DFT results

crystal & symmetry & case & theory & remark & lowest stable defect charge state [e] \\
\hline
Al7 B1 N8 & Cm, No. 8 & Pd$_{\mathrm{i}}$ defect, an ordered alloy & r2SCAN with HSE06 band edges & a lower state may be missing; a further charge may be stable & 0.00 \\